rVV10 gives C₈H₂I₄O₄ (space group C2/m, monoclinic) a volume of 19.9 Å³ per atom.